Crystal  Case  Method  Remark  Result
α-cristobalite SiO2(101) with a single-silanol surface concentration of 4.9 × 10¹⁴ cm⁻²  reaction Y-O-H* + SiH3(NiPr2) → Y-O-SiH3* + HNiPr2 (next cycle's ligand exchange; following O-H* + YCp3 → O-Y(C5H5)2* + CpH and then O-Y(C5H5)2* + H2O → O-Y(C5H5)(OH)* + CpH and then O-Y(C5H5)(OH)* + H2O → O-Y(OH)2* + CpH; the grafted Y is bonded to three O and one OH of the surface), 1.63 nm² cell  HSE06-D3(BJ)//r²SCAN+rVV10  r2SCAN+rVV10 missed its lab check on barriers; a barrierless path may exist; a surface group had already gained or lost an atom, unlike in the equation; the reference surface relaxed to a lower form; the starting fragment isn't quite the equation's  activation energy from the adsorbed state 0.53 eV; ΔETS (vs. separated reactants) -0.29 eV; ΔE‡_rev (adsorbed products → TS) 1.05 eV; largest energy rise from any state to any later state along the reaction coordinate, including product desorption 0.53 eV
otherwise Cl-covered Si(001)-2×1  reaction Si3H8(g) → Si3H7* + H* (dissociative adsorption) at the two atoms of one dimer (bare Si and bare Si), 2.36 nm² cell  HSE06-D3(BJ)//r²SCAN+rVV10  r2SCAN+rVV10 missed its lab check on barriers  activation energy from the adsorbed state 0.24 eV; ΔETS (vs. separated reactants) -0.66 eV; reverse barrier height 2.00 eV; largest energy rise from any state to any later state along the reaction coordinate 0.24 eV